Simulation summary

formula  space group  system  method  remark  atomic spin population (Voronoi partitioning) [electrons]
4H-silicon carbide  P63mc  substitutional vanadium on the Si site neighboring substitutional F on the C site, 4H polytype, charge +1, spin 3/2, on the hexagonal site of C and the quasi-cubic site of Si, about C1 symmetry, nucleus: Si with 4 C at 1.85 to 1.89 Å, 3.08 Å from the atom with the most spin  PBEsol on HSE06 geometries  this charge is never the stable one; a state with opposed spins is lower; the ground state is unsure  0.025
monoclinic hafnium oxide  P21/c  substitutional W on the Hf site neighboring substitutional Sn on the Hf site (W_Hf–Sn_Hf), charge -2, spin 1, about C1 symmetry, nucleus: Sn with 4 O at 2.16 to 2.47 Å, part of the defect, 3.25 Å from the atom with the most spin  PBEsol on HSE06 geometries  -  0.006